First-principles data

DFT (PBEsol) run on SmTcPO in P4/nmm finished: PBEsol temperature derivative of pressure at constant volume and 300 K = 2.48 MPa/K, absolute value of the average CLTE at room temperature, calculated with PBEsol = 7.5 ppm/K
DFT (PBEsol) run on Ca2RuH6 in Fm-3m finished: PBEsol temperature derivative of pressure at constant volume and 300 K = 3.02 MPa/K
DFT (PBEsol) run on cubic Ni3HgN in No. 221 finished: PBEsol temperature derivative of pressure at constant volume and 300 K = 6.94 MPa/K
DFT (PBEsol) run on tetragonal Pd2Cd2In in No. 127 finished: PBEsol temperature derivative of pressure at constant volume and 300 K = 3.85 MPa/K
DFT (PBEsol) run on trigonal ScHf3B2N3 in No. 156 finished: PBEsol temperature derivative of pressure at constant volume and 300 K = 4.61 MPa/K, absolute value of the average CLTE at room temperature, calculated with PBEsol = 6.1 ppm/K
DFT (PBEsol) run on hexagonal Ca3Au3PbAs2 in No. 189 finished: PBEsol temperature derivative of pressure at constant volume and 300 K = 3.92 MPa/K